First-principles data

Compound	Space group	Case	Theory	Result	measured
SbAsP2	P1	-	PBE+D3(BJ)	lowest q = 0 optical phonon frequency ν_opt (minus sign if imaginary) 88.14 cm^-1	-
Al1 O3 Sc1	R3c	+1.5% (0001) biaxial strain	DFT-PBEsol	lowest q = 0 optical phonon frequency ν_opt (minus sign if imaginary) 230.4 cm^-1; ⟨ε∞⟩ 4.285; directionally averaged long-wavelength refractive index 2.070; signed birefringence (nε − nω) -0.076	-
AlB2N2P	P3m1	-	DFT-PBE	lowest q = 0 optical phonon frequency ν_opt (minus sign if imaginary) 203.5 cm^-1	-
Co3 Ni3 Pt2	P-4m2	-	SevenNet-l3i5 (machine-learned potential)	lowest q = 0 optical phonon frequency ν_opt (minus sign if imaginary) 91.62 cm^-1	-
BaPbOS	R3m	-	DFT-PBE	lowest q = 0 optical phonon frequency ν_opt (minus sign if imaginary) 33.11 cm^-1; ⟨ε∞⟩ 6.972; directionally averaged long-wavelength refractive index 2.640	-
tetragonal ZrOS	P4/nmm	-3% axial strain in the [110] direction	DFT (LDA)	lowest q = 0 optical phonon frequency ν_opt (minus sign if imaginary) 175.6 cm^-1	-
O3 Si1 Zn1	R32	-	DFT-PBEsol	lowest q = 0 optical phonon frequency ν_opt (minus sign if imaginary) 87.36 cm^-1	-
BC8 C	-	-	DFT (LDA)	lowest q = 0 optical phonon frequency ν_opt (minus sign if imaginary) 775.6 cm^-1	-
Co3 Mn1	C2/m	-	MEAM (force field)	lowest q = 0 optical phonon frequency ν_opt (minus sign if imaginary) 132.4 cm^-1	-
CsBa2PCl2	P-6m2	-	SevenNet-l3i5 (machine-learned potential)	lowest q = 0 optical phonon frequency ν_opt (minus sign if imaginary) 28.89 cm^-1	-
δ-WN	P-6m2	-1.5% biaxial strain in the (11-20) plane, other dimensions held	DFT-PBE	lowest q = 0 optical phonon frequency ν_opt (minus sign if imaginary) 493.7 cm^-1	-
Ag1 In1 S2	R-3m	-	PBE+D3(BJ)	lowest q = 0 optical phonon frequency ν_opt (minus sign if imaginary) 71.93 cm^-1	-
Pt1 W1	P4/mmm	-1.5% axial strain in the [110] direction	optB88-vdW	lowest q = 0 optical phonon frequency ν_opt (minus sign if imaginary) 97.14 cm^-1	-
Ge6 Si5 Ta1	Pmm2	-	PET-OMAD-S (machine-learned potential)	lowest q = 0 optical phonon frequency ν_opt (minus sign if imaginary) 24.63 cm^-1	-
PtMgSe2	C2/m	-	PET-MAD-S 1.6 (machine-learned potential)	lowest q = 0 optical phonon frequency ν_opt (minus sign if imaginary) 94.98 cm^-1	-
Cd2SeTe	R3m	-	DFT-PBEsol	lowest q = 0 optical phonon frequency ν_opt (minus sign if imaginary) 30.31 cm^-1	-
Al1 In1 O5 Zn2	P6₃/mmc	+2% (0001) biaxial strain	DFT-PBEsol	lowest q = 0 optical phonon frequency ν_opt (minus sign if imaginary) 39.97 cm^-1; ⟨ε∞⟩ 4.302; directionally averaged long-wavelength refractive index 2.074; signed birefringence (nε − nω) -0.048	-
rutile-type NiF₂	-	-	MACE-MPA-0 (machine-learned potential)	lowest q = 0 optical phonon frequency ν_opt (minus sign if imaginary) 26.13 cm^-1	-
Cd1 O4 Zn3	P3m1	-	DFT-r2SCAN	lowest q = 0 optical phonon frequency ν_opt (minus sign if imaginary) 43.62 cm^-1	-
rutile TiO₂	P4₂/mnm	-3% (110) biaxial strain	DFT (LDA)	lowest q = 0 optical phonon frequency ν_opt (minus sign if imaginary) -72.48 cm^-1; ⟨ε∞⟩ 7.927; directionally averaged long-wavelength refractive index 2.816	unstrained TiO2 (rutile, P42/mnm): electronic permittivity 7.33 (low temperature), refractive index 2.76 (average)
Ge3 Si1	P-4m2	-3% biaxial strain parallel to (100), zero out-of-plane strain	DFT-r2SCAN	lowest q = 0 optical phonon frequency ν_opt (minus sign if imaginary) 85.52 cm^-1	-
Pb1 Sn1	P6₃/mmc	-	WC	lowest q = 0 optical phonon frequency ν_opt (minus sign if imaginary) 55.86 cm^-1	-
Mo1 V2	Fd-3m	-	DFT-PBE	lowest q = 0 optical phonon frequency ν_opt (minus sign if imaginary) 179.0 cm^-1	-
As2 Hg1 Pt1	R3m	-	PET-MAD-S 1.6 (machine-learned potential)	lowest q = 0 optical phonon frequency ν_opt (minus sign if imaginary) 25.67 cm^-1	-